formula, space group, case, functional, remark, result
ordered CoNiGe₀.₅Si₁.₅, Pm, -, AM05, -, density of states N(E) averaged over approximately EF ± 0.4 eV 0.359 states/eV per atom
Ti2CrRh2CoAl2, P-4m2, "Ru substituting for Rh (site 1 of 2), 1 in 8", DFT-PBEsol, doubtful, density of states N(E) averaged over approximately EF ± 0.4 eV 0.561 states/eV per atom; total magnetization of the cell 4.89 μB; largest local magnetic moment (spin contribution) 1.773 μB